Sr2SnI6 (C2/m), sheet, 2 layers by rVV10 -> hole effective mass m_h* harmonically averaged over directions 1.197 mₑ